[r2SCAN meta-GGA] Ru in P6₃/mmc, ordered substitutional alloy with Rh occupying 1/16 of the Ru sites, electrically neutral P-6m2 cell of Ru₁₅Rh, tensile test along [0001], fully relaxed apart from the imposed strain: distance between the Ru-Ru neighbours that the load stretches most (at 0% tensile strain) = 2.644 Å, distance between the Ru-Ru neighbours that the load stretches most (at 1% tensile strain) = 2.658 Å, distance between the Ru-Ru neighbours that the load stretches most (at 2.5% tensile strain) = 2.680 Å, distance between the Ru-Ru neighbours that the load stretches most (at 5% tensile strain) = 2.716 Å, distance between the Ru-Ru neighbours that the load stretches most (at 7.5% tensile strain) = 2.756 Å, distance between the Ru-Ru neighbours that the load stretches most (at 8.8% tensile strain) = 2.798 Å